Simulation summary

Within r2SCAN, Pb replacing As (Pb_As) in PdAsO4 (I41md) (substitution level 1/6) is found to have a substitutional energy of 0.78 eV. Ni replacing As (Ni_As) (site 1 of 2) in Sc4As3Te (P63/mmc) (substitution level 1/18) was studied in BEEF-vdW (remark: doubtful: it includes the strain energy of another functional's geometry), where its substitutional energy equals 3.17 eV. Zn replacing Ga (Zn_Ga) (next to 8 Ga and 1 Ge) in gallium germanide (Ga8Ge) (C2/m) (substitution level 1/24) was studied in PBEsol (remark: doubtful), where its substitutional energy equals 0.16 eV. Al replacing Sn (Al_Sn) in SnSb4Se7 (P21/m) (substitution level 1/4) was studied in HSE06 (remark: doubtful: it includes the strain energy of another functional's geometry), where its substitutional energy equals -0.07 eV. Bi substituting for Hf (site 2 of 3) in Hf3ZrS5Se3 (P3m1) (1 in 9) was studied in r²SCAN+D3(BJ)-ATM, where its substitutional energy equals 5.23 eV. Within PBEsol, Sc replacing Hf (Sc_Hf) in hafnium silicide (Hf2Si) (I4/mcm) (substitution level 1/16) is found to have a substitutional energy of 0.41 eV. Within r²SCAN+rVV10, Pb replacing vanadium (Pb_V) in ilmenite-type CuVO3 (R-3) (substitution level 1/8) is found to have a substitutional energy of 6.39 eV. Within r2SCAN, Hg replacing Cu (Hg_Cu) in ordered CuBS1.5Se0.5 (C2) (substitution level 1/8) is found to have a substitutional energy of 3.00 eV.